DFT results

Q: What does r²SCAN give for CaLaGa2 [Amm2]?
A: The N_3d(E<sub>F</sub>) of Ca in states/(eV·Ca atom) is 0.44, the N_5d(E<sub>F</sub>) of La in states/(eV·La atom) is 0.85, the N_4f(E<sub>F</sub>) of La in states/(eV·La atom) is 0.075, the N_4s(E<sub>F</sub>) of Ga in states/(eV·Ga atom) is 0.024 and the N_4p(E<sub>F</sub>) of Ga in states/(eV·Ga atom) is 0.60.

Q: What does r²SCAN give for Ca<sub>2</sub>Au<sub>3</sub>Ga<sub>4</sub>Bi [P-4m2]?
A: The ⟨q<sub>Bader</sub>⟩(Ca) is 1.45 e, the ⟨q<sub>Bader</sub>⟩(Au) is -1.22 e, the ⟨q<sub>Bader</sub>⟩(Ga) is 0.21 e and the ⟨q<sub>Bader</sub>⟩(Bi) is -0.08 e.

Task: estimate the r2SCAN+rVV10 result for La<sub>3</sub>Te<sub>2</sub>S [C2/m].
Answer: K<sub>0</sub> 66 GPa

Q: What does r²SCAN give for AgAuS<sub>4</sub> [P2/c]?
A: The hole effective mass at 8° from the a axis is 0.47 m_0, the hole effective mass at 8° from the normal to the ab plane is 0.55 m_0 and the hole mass along the b-axis is 1.1 m_0.